Calculated properties

At the r2SCAN meta-GGA level, aluminum interstitial in amorphous AlN (in charge state +3, E$_F$ = (E$_{VBM}$ + E$_{CBM}$)/2, averaged over the most favourable site per cell) (remark: not checked against measurements; a learned potential made the glass) shows an incorporation energy with respect to bulk Al of 0.29 eV and a solution energy referenced to the isolated Al atom of -3.30 eV.